DFT results

α-quartz silica [P3221, trigonal], Fe incorporated on the Si sublattice (Fe_Si), charge -2, spin 2, about C2 symmetry, nucleus: O with 1 Si at 1.55 Å and 1 Fe at 1.95 Å, 1.95 Å from the atom with the most spin, mean of 2 alike; DFT-HSE06; net p spin on the atom (in its PAW sphere) 0.034 electrons
monoclinic hafnium oxide, interstitial N (N_i), charge +2, spin 1/2, about C1 symmetry, nucleus: N with 2 O at 1.35 to 1.36 Å and 4 Hf at 2.40 to 2.93 Å, part of the defect and with the most spin; DFT-HSE06; net p spin on the atom (in its PAW sphere) 0.504 electrons